Calculated properties

HSEsol gives BaAgP (barium silver phosphide) [#194] a calculated direct band gap of 1.18 eV, a crystallographic density D$_x$ of 6.06 g/cm³ and an energy above the lowest-energy combination of other phases of -80 meV/atom.